We ran HISS on N on O's site with added H near the interface of amorphous Al2O3 on β-Ga2O3(-201) (3.3 Å into the β-Ga2O3 from interface 1) (remark: one site in one model; the same calculation in HSE06 missed its lab check) and found that its defect transition energy (+2/0) measured upward from the top of the β-Ga2O3 valence band is 1.84 eV.